Within DFT-PBEsol, hexagonal Ti5 W1 (P6/mmm) is found to have a mean atomic volume of 16 Å³ per atom.